Computed values

1. (CH3)3CNH2* dissociation to CH3C(CH2)(CH3)NH2* + H* on CH2CHCHCH2/Ru(0001) with 2.0 CH2CHCHCH2 species/nm², 1.02 nm² of surface per periodic cell: rev-vdW-DF2 (remark: this method missed its lab check on clean surfaces' barriers) intrinsic activation energy of the surface step, from the adsorbed reactant 0.76 eV, change in apparent activation energy relative to the clean surface, both measured from the gas phase 0.56 eV